Simulation summary

ReAg8 (I4/mmm) | GGA-PBEsol | transverse speed of sound in a polycrystal: 1.637 km/s | elastic Debye temperature: 216.7 K
indium gallium aluminum phosphide (In3Ga2AlP6) (P3m1, #156) | r²SCAN | hole mass (harmonic mean over directions): 0.298 m_e
hafnium thorium chloride (HfThCl8) (I-4m2, #119), under biaxial strain of +1.5% in the (110) plane | GGA-PBEsol (remark: without LO-TO splitting) | highest zone-center phonon frequency: 342 cm-1
CaMgInZn3 intermetallic (I4/mmm, #139) | GGA-PBEsol (remark: doubtful: the cell and its end members may not have kept one structure) | energy of mixing from CaMg2Zn3 and CaIn2Zn3 in the P4/mmm structure: -10.18 meV/atom
Sr3Ca3Pt3AgAu2 (C2, #5) | GGA-PBEsol | longitudinal speed of sound in a polycrystal: 3.232 km/s | transverse speed of sound in a polycrystal: 1.704 km/s | elastic Debye temperature: 193.4 K
WCo3Al2 intermetallic (P4/mmm, #123), under biaxial strain of -0.75% in the (001) plane | r²SCAN | lowest optical phonon at the zone centre (negative if imaginary): 126.1 cm⁻¹
BiSbNb2O8 (P-1, #2) | LDA (remark: doubtful) | hole mass (harmonic mean over directions): 1.905 m_e
CsKBrI (R3m, #160), uniaxial [0001] strain of +2%, laterally clamped | GGA-PBEsol | lowest optical phonon at the zone centre (negative if imaginary): 50.36 cm⁻¹ | mean electronic relative permittivity: 2.784 | long-wavelength refractive index (mean over directions): 1.668 | birefringence (extraordinary less ordinary index): 0.009
Rb3MoO3F3 (R3, #146) | HSE | calculated band gap: 5.68 eV
tantalum niobium vanadium carbide (TaNb2VC4) (P3m1, #156) | PET-OMat-S (machine-learned potential) (remark: without LO-TO splitting) | highest zone-center phonon frequency: 678 cm-1
HgCd3S2Te2 (P3m1, #156) | GGA-PBEsol | lowest optical phonon at the zone centre (negative if imaginary): 18.36 cm⁻¹
CSi3 (P2/m, #10) | GGA-PBEsol | volume: 13.5 Å³/atom
titanium niobium silicide (TiNbSi) (P4/nmm, #129) | LDA | volume: 15.9 Å³/atom
magnesium mercury telluride (MgHg3Te4) (P-4m2, #115) | HSE | calculated smallest direct gap: 0.629 eV
ZrMoAl6 intermetallic (P4/mmm, #123) | GGA-PBEsol | volume: 15.9 Å³/atom
tin silicide (Sn5Si3) (Pm, #6) | r²SCAN (remark: without LO-TO splitting) | highest zone-center phonon frequency: 346 cm-1